First-principles data

Task: estimate the PET-MAD-S 1.6 (machine-learned potential) result for cubic niobium monocarbide.
Answer: heat of formation -0.68 eV atom⁻¹
In the lab, it shows a formation enthalpy of -138.9 kJ/mol, or -0.7198 eV/atom (298 K).

Q: What does MACE-MPA-0 (machine-learned potential) give for W$_3$Cu$_2$Al$_4$ [C222, orthorhombic]?
A: The heat of formation is 0.18 eV atom⁻¹.

Task: estimate the PBE result for In$_2$GaAl$_2$Sb$_5$ [R3m, rhombohedral].
Answer: heat of formation -0.13 eV atom⁻¹

Q: What does PBE give for Mg$_4$AuBi$_2$Sb$_3$ [Pm, monoclinic]?
A: The heat of formation is -0.10 eV atom⁻¹.

Q: What does SevenNet-0 (machine-learned potential) give for Hf$_2$CuAl [P3m1, trigonal]?
A: The heat of formation is -0.11 eV atom⁻¹.

Q: What does MS2 give for CuBiSCl2 [Cmcm] (remark: doubtful: it includes the strain energy of another functional's geometry)?
A: The heat of formation is -0.56 eV atom⁻¹.

Q: What does PBEsol give for Lu$_3$TaO$_7$ [C222$_1$, orthorhombic]?
A: The heat of formation is -3.45 eV atom⁻¹.

Q: What does LAK give for Sr$_2$CdGaBi$_4$ [I$\bar{4}$m2, tetragonal] (remark: doubtful: it includes the strain energy of another functional's geometry)?
A: The heat of formation is -0.38 eV atom⁻¹.

Q: What does PBE+D3(BJ) give for Sn$_2$S$_2$SeTe [P3m1, trigonal]?
A: The heat of formation is -0.34 eV atom⁻¹.

Task: estimate the RPBE result for PtNi$_3$Sn$_4$ [R3m, rhombohedral].
Answer: heat of formation -0.09 eV atom⁻¹

Q: What does r²SCAN+D3(BJ) give for Y2Bi2AsCl [P3m1]?
A: The heat of formation is -0.84 eV atom⁻¹.

Q: What does PBEsol give for Y2PdInSn4 [P4/mmm]?
A: The heat of formation is -0.61 eV atom⁻¹.

Q: What does PBE give for Pt$_3$CoNi$_8$ [Pmmm, orthorhombic] (remark: doubtful: it includes the strain energy of another functional's geometry)?
A: The heat of formation is -0.05 eV atom⁻¹.

Task: estimate the PBEsol+SOC result for HgMg$_3$S$_3$Se [P3m1, trigonal] (remark: doubtful: it includes the strain energy of another functional's geometry).
Answer: heat of formation -1.05 eV atom⁻¹

Task: estimate the PBE result for Mo$_2$Co [Fm$\bar{3}$m, cubic] (remark: not the ground state).
Answer: heat of formation 0.63 eV atom⁻¹

Task: estimate the LAK result for Nb$_3$VO$_8$ [Cmmm, orthorhombic] (remark: doubtful: it includes the strain energy of another functional's geometry).
Answer: heat of formation -2.95 eV atom⁻¹

Task: estimate the PBEsol result for TaTiO$_4$ [P$\bar{4}$2$_1$m, tetragonal].
Answer: heat of formation -2.97 eV atom⁻¹

Task: estimate the r²SCAN result for Ni4AuCuSn2 [R-3m] (remark: doubtful: it includes the strain energy of another functional's geometry).
Answer: heat of formation -0.09 eV atom⁻¹

Task: estimate the PBE result for PbAl$_2$ZrO$_6$ [Imm2, orthorhombic].
Answer: heat of formation -2.59 eV atom⁻¹

Q: What does r²SCAN give for Ca2ZnAs2 [I4/mmm] (remark: doubtful: it includes the strain energy of another functional's geometry)?
A: The heat of formation is -1.00 eV atom⁻¹.

Q: What does LDA give for InBP2 [P3m1]?
A: The heat of formation is 0.14 eV atom⁻¹.

Q: What does r²SCAN give for OsIrSe$_4$ [P2/m, monoclinic] (remark: doubtful: it includes the strain energy of another functional's geometry)?
A: The heat of formation is -0.12 eV atom⁻¹.

Q: What does LDA give for GaAl$_2$BAs$_4$ [Pmm2, orthorhombic]?
A: The heat of formation is -0.20 eV atom⁻¹.

Q: What does SevenNet-l3i5 (machine-learned potential) give for B2 ScAl [Pm$\bar{3}$m, cubic]?
A: The heat of formation is -0.47 eV atom⁻¹.